crystal & space group & method & bulk modulus [GPa] \\
\hline
tetragonal yttrium platinum silver germanide (Y$_{2}$Pt$_{3}$AgGe$_{4}$) & P$\bar{4}$m2 & r2SCAN & 133 \\
tetragonal lanthanum titanium palladium germanide (La$_{2}$TiPd$_{3}$Ge$_{4}$) & P$\bar{4}$m2 & r2SCAN & 112 \\
monoclinic intermetallic SrCa$_{6}$Zn$_{2}$ & C2/m & r2SCAN & 21 \\
monoclinic titanium tantalum niobium carbide (Ti$_{3}$Ta$_{2}$NbC$_{6}$) & C2/m & r2SCAN & 294 \\
monoclinic NiSeO$_{4}$ & C2/c & r2SCAN+U & 25 \\
CaMgIn5 & P4/mmm & r2SCAN & 40 \\
Ba3Sc2O5F2 & I4/mmm & r2SCAN & 100 \\
Cr2GeTe6 & P-31m & r2SCAN+rVV10 & 49 \\